DFT results

zinc adatom on molybdenum (211); DFT-PBEsol (remark: the same calculation in r2SCAN+rVV10 missed its lab check on metal adatoms); ΔE_ads from the free atom (negative = exothermic): -2.277 eV
single Cr adatom on clean NiAl(110); RPBE (remark: the same calculation in r2SCAN+rVV10 missed its lab check on metal adatoms); ΔE_ads from the free atom (negative = exothermic): -2.124 eV
fluorine adatom on niobium (110); DFT-PBEsol (remark: not checked against measurements); ΔE_ads from the free atom (negative = exothermic): -5.984 eV
single Co adatom on Pt-substituted Ru(0001) (Pt in 1/4 of the top layer); RPBE (remark: the same calculation in r2SCAN+rVV10 missed its lab check on metal adatoms; the added element's arrangement is assumed); ΔE_ads from the free atom (negative = exothermic): -3.462 eV
a single Ta adatom on Cu(100) under 1.5% of biaxial compression; DFT-PBEsol (remark: the same calculation in r2SCAN+rVV10 missed its lab check on metal adatoms; functionals disagree on its spin); ΔE_ads from the free atom (negative = exothermic): -5.256 eV
palladium adatom on zinc (0001); RPBE (remark: the same calculation in r2SCAN+rVV10 missed its lab check on metal adatoms); ΔE_ads from the free atom (negative = exothermic): -2.524 eV
sodium adatom on aluminum (111); RPBE (remark: the same calculation in r2SCAN+rVV10 missed its lab check on metal adatoms); ΔE_ads from the free atom (negative = exothermic): -1.278 eV
lone Ir atom adsorbed on Ag(111) with both in-plane lattice constants expanded by 1.5%; r²SCAN+rVV10 (remark: this method missed its lab check on metal adatoms; functionals disagree on its spin); ΔE_ads from the free atom (negative = exothermic): -3.328 eV
a single Re adatom on Ti(0001); RPBE (remark: the same calculation in r2SCAN+rVV10 missed its lab check on metal adatoms); ΔE_ads from the free atom (negative = exothermic): -5.890 eV
a single Mo adatom on Au(111) under 1.5% of biaxial tension; RPBE (remark: the same calculation in r2SCAN+rVV10 missed its lab check on metal adatoms); ΔE_ads from the free atom (negative = exothermic): -2.111 eV
a single B adatom on bare GaN(10-10); rev-vdW-DF2 (remark: not checked against measurements; the adatom is metastable, as it's lower once it enters or rearranges the surface); ΔE_ads from the free atom (negative = exothermic): -4.862 eV
a single Y adatom on diamond(111), with one H on each top C atom; DFT-PBEsol (remark: the same calculation in r2SCAN+rVV10 missed its lab check on metal adatoms); ΔE_ads from the free atom (negative = exothermic): -0.168 eV
isolated Ru atom adsorbed on W(110) covered by two pseudomorphic Cu overlayers; r²SCAN+rVV10 (remark: this method missed its lab check on metal adatoms; a lower site may have been missed; the adatom is metastable, as it's lower once it enters or rearranges the surface; the adatom is partly embedded, or the surface buckles under it; functionals disagree on its spin; the added element's arrangement is assumed); ΔE_ads from the free atom (negative = exothermic): -4.977 eV
single Co adatom on the uncovered wurtzite ZnO(10-10) surface; HSE06+D3(BJ)//r²SCAN+rVV10 (remark: the same calculation in r2SCAN+rVV10 missed its lab check on metal adatoms; functionals disagree on its spin); ΔE_ads from the free atom (negative = exothermic): -2.024 eV
one gallium atom adsorbed on a 1T-phase SnS2 monolayer; rev-vdW-DF2 (remark: the same calculation in r2SCAN+rVV10 missed its lab check on metal adatoms); ΔE_ads from the free atom (negative = exothermic): -2.559 eV
one osmium atom adsorbed on a 1T-phase PtSe2 monolayer; HSE06+D3(BJ)//r²SCAN+rVV10 (remark: the same calculation in r2SCAN+rVV10 missed its lab check on metal adatoms; the adatom is metastable, as it's lower once it enters or rearranges the surface; functionals disagree on its spin); ΔE_ads from the free atom (negative = exothermic): -3.023 eV
single F adatom on clean GaAs(110); rev-vdW-DF2 (remark: not checked against measurements); ΔE_ads from the free atom (negative = exothermic): -3.923 eV
a single Fe adatom on Si(100)-(2×1), with one H on each dimer atom; DFT-PBEsol (remark: the same calculation in r2SCAN+rVV10 missed its lab check on metal adatoms; the adatom is metastable, as it's lower once it enters or rearranges the surface; it lies within the top layers, so is no ordinary adatom); ΔE_ads from the free atom (negative = exothermic): -4.102 eV
single Na adatom on clean InAs(110); r²SCAN+rVV10 (remark: this method missed its lab check on metal adatoms); ΔE_ads from the free atom (negative = exothermic): -1.696 eV
carbon adatom on zirconium (0001); DFT-PBEsol (remark: not checked against measurements; the adatom is metastable, as it's lower once it enters or rearranges the surface); ΔE_ads from the free atom (negative = exothermic): -8.794 eV
single Nb adatom on clean RuAl(110); RPBE (remark: the same calculation in r2SCAN+rVV10 missed its lab check on metal adatoms); ΔE_ads from the free atom (negative = exothermic): -5.874 eV
single Co adatom on Mg-substituted Ta(110) (Mg in 1/4 of the top layer); r²SCAN+rVV10 (remark: this method missed its lab check on metal adatoms; functionals disagree on its spin; the added element's arrangement is assumed); ΔE_ads from the free atom (negative = exothermic): -4.595 eV
single Sb adatom on clean MgO(100); DFT-PBEsol (remark: not checked against measurements); ΔE_ads from the free atom (negative = exothermic): -0.763 eV
lone indium adatom on the bare (-111) facet of monoclinic-phase ZrO2; r²SCAN+rVV10 (remark: this method missed its lab check on metal adatoms); ΔE_ads from the free atom (negative = exothermic): -1.572 eV